Calculated properties

Compound & Space group & Case & Theory & Result \\
\hline
PdSn & P6₃/mmc, #194 & (101̄0)-oriented surface, slab thickness = 14.1 Å & N12 & density of states within about 0.2 eV of the Fermi level 0.555 states/eV per atom \\
Y2PdGa & P4/mmm & Al substituting for Ga, 1 in 8 & HSE06 & density of states within about 0.4 eV of the Fermi level 0.458 states/eV per atom \\
ordered WSe₀.₅Te₁.₅ & P2/m, #10 & 2D form, 2L & r2SCAN+rVV10 & electron effective mass 0.50 electron masses \\
Mg2Zn3SSe4 & R3m & - & optB88-vdW & calculated widest gap near the Fermi level 1.523 eV; calculated gap between filled and empty levels 1.523 eV \\